Compound, Symmetry, System, Theory, Remark, Average phonon-defect scattering rate at 0.5 THz [ns⁻¹], Average phonon-defect scattering rate at 1 THz [ns⁻¹], Average phonon-defect scattering rate at 1.5 THz [ns⁻¹]
ZnInGaO4, R3m, "Ca on Zn's site, ordered model, neutral, 1e20 defects/cm³", PBEsol (partly with r2SCAN force constants) + T-matrix and Boltzmann transport, "the same calculation in r2SCAN missed its lab check; the real, disordered material conducts heat much less well", 0.037, 0.57, 4.0